α-Al₂O₃ in R3̄c, #167, Ir_Al, charge -1, spin 1/2, about C1 symmetry, nucleus: O with 4 Al at 1.80 to 2.02 Å, 4.3 Å from the atom with the most spin by DD-PBE0 on HSE06 geometries → isotropic hyperfine parameter a for ¹⁷O -5.24 MHz, A_dip(¹⁷O) (A∥ = A_iso + 2A_dip) -0.67 MHz, Voronoi spin population of the atom 0.004 electrons
Hf1 O4 Zr1 in Pc, #7, Sc_Hf, polar orthorhombic phase, Hf and Zr in alternate (001) planes, charge +1, spin 1, about C1 symmetry, nucleus: O with 1 Hf at 2.03 Å, 1 Sc at 2.14 Å and 1 Zr at 2.15 Å, 2.65 Å from the atom with the most spin by PBEsol on HSE06 geometries (remark: a lower, rearranged state exists) → isotropic hyperfine parameter a for ¹⁷O -5.05 MHz, A_dip(¹⁷O) (A∥ = A_iso + 2A_dip) -7.30 MHz, ¹⁷O CQ -0.93 MHz, Voronoi spin population of the atom 0.136 electrons
monoclinic ZrO2 in P21/c, Os on Zr's site, charge +1, spin 3/2, about C1 symmetry, nucleus: O with 1 Os at 2.03 Å and 3 Zr at 2.19 to 2.35 Å, 2.03 Å from the atom with the most spin by DFT-HSE06 → isotropic hyperfine parameter a for ¹⁷O -3.75 MHz, A_dip(¹⁷O) (A∥ = A_iso + 2A_dip) 3.02 MHz, ¹⁷O CQ -3.39 MHz, electric field gradient asymmetry parameter 0.12, Voronoi spin population of the atom 0.096 electrons, s contribution to the site's PAW-sphere spin magnetisation 0.002 electrons
β-Ga2O3 in C2/m, Fe on Ga's site next to Ge on Ga's site, charge 0, spin 2, on the Ga site with 4 O at a mean 1.84 Å and the Ga site with 6 O at a mean 2.00 Å, about C1 symmetry, nucleus: O with 1 Ge at 1.73 Å, 1 Ga at 1.97 Å and 1 Fe at 2.13 Å, 2.13 Å from the atom with the most spin by PBEsol on HSE06 geometries → isotropic hyperfine parameter a for ¹⁷O -13.2 MHz, A_dip(¹⁷O) (A∥ = A_iso + 2A_dip) -1.86 MHz, ¹⁷O CQ -6.09 MHz, Voronoi spin population of the atom 0.057 electrons